Simulation summary

rev-vdW-DF2 predicts that the band of the Si-O stretch of OH bonded to Si (mixed with the bend of OH bonded to Si; motion of the slab's own bonds; the lower in wavenumber of 2 such; one mode per cell) at the reacting site before the step O-MoOCl3* + H2S → O-MoOCl2(SH)* + HCl (earlier: MoOCl4 binds at O-H and loses Cl as HCl) on (101) surface of α-cristobalite SiO2 with 4.9 Q³ silanols/nm² (slab model with a cell area of 1.6 nm²) (remark: not checked against measurements; less sure, as it couples to atoms that were held) has an infrared intensity (per cell, field normal to the surface) of 31 km/mol.
DFT (PBEsol) predicts that the band of the bend of SiH bonded to three Si (2 modes per cell) at the reacting site after the step O-H* + HfCl4 → O-HfCl3* + HCl on dimerized Si(100)-(2×1) slab with one Si–OH and one Si–H bond per dimer (all Si–OH on the same side of the row) (slab model with a cell area of 1.2 nm²) (remark: not checked against measurements; the product may have lower forms) has an infrared intensity (per cell, field normal to the surface) of 0.9 km/mol.
r²SCAN+rVV10 gives the band of the W-F stretch of F bonded to W (one mode per cell) at the reacting site before the step WF5* → WF4* + F* (earlier: WF6 dissociates at its bond to F) on bare Ru(0001) (1.0 nm² cell) (remark: not checked against measurements) an infrared intensity (per cell, field normal to the surface) of 54 km/mol.
DFT (PBEsol) predicts that the band of the rock of CH3 bonded to Al and Mo (the higher in wavenumber of 2 such; one mode per cell) at the reacting site after the step AlHMe2 → AlMe2* + H* on pristine Mo(110) (slab model with a cell area of 1.1 nm²) (remark: not checked against measurements; the product may have lower forms) has an infrared intensity (per cell, field normal to the surface) of 0.1 km/mol.
DFT (PBEsol) predicts that the band of the Mo-O stretch of O bonded to Ga and Mo (mixed with the Ga-O stretch of O bonded to Ga and Mo; bend of OH bonded to two Zn; one mode per cell) at the reacting site before the step O-H* + O-MoO2Cl* → (O)2MoO2* + HCl (earlier: MoO2Cl2 binds at O-H and loses Cl as HCl) on OH-terminated amorphous InGaZnO4 (6.9 OH nm⁻²) (slab model with a cell area of 1.2 nm²) (remark: not checked against measurements; one small patch, and a learned potential made the glass) has an infrared intensity (per cell, field normal to the surface) of 6.6 km/mol.
rev-vdW-DF2 predicts that the band of the Al-O stretch of OH bonded to two Al and Hf (the higher in wavenumber of 2 such; one mode per cell) at the reacting site after the step O-H* + O-HfCl3* → (O)2HfCl2* + HCl (earlier: HfCl4 binds at O-H and loses Cl as HCl) on hydroxyl-covered (0001) face of alpha-Al2O3 with 15.3 bridged OH groups/nm² (slab model with a cell area of 1.4 nm²) (remark: not checked against measurements; the product may have lower forms; less sure, as it couples to atoms that were held) has an infrared intensity (per cell, field normal to the surface) of 11 km/mol.
r²SCAN+rVV10 predicts that the band of the rock of CH3 bonded to Si (mixed with the bend of NH bonded to two Si; the 3rd highest in wavenumber of 3 such; one mode per cell) at the reacting site after the step N-H* + SiMe3Cl → N-SiMe3* + HCl on β-Si3N4(0001) with 6.0 NH2 and 6.0 NH per nm² (1.5 nm² cell) (remark: not checked against measurements; the product may have lower forms; less sure, as it couples to atoms that were held) has an infrared intensity (per cell, field normal to the surface) of 0.6 km/mol.
rev-vdW-DF2 gives the band of the symmetric C-H stretch of CH3 bonded to C (the lower in wavenumber of 2 such; one mode per cell) at the reacting site before the step ZnEt* → Zn* + Et* (earlier: ZnEt2 dissociates at its bond to Et) on pristine Ir(111) (slab model with a cell area of 1.0 nm²) (remark: not checked against measurements) an infrared intensity (per cell, field normal to the surface) of 0.2 km/mol.
rev-vdW-DF2 predicts that the band of the symmetric C-H stretch of CH3 bonded to C (2 modes per cell) at the reacting site after the step Ru(dmbd)(CO)3 → Ru(dmbd)(CO)2* + CO* (dmbd = 2,3-dimethylbutadiene) on pristine W(110) (slab model with a cell area of 1.1 nm²) (remark: not checked against measurements; the product may have lower forms) has an infrared intensity (per cell, field normal to the surface) of 3.6 km/mol.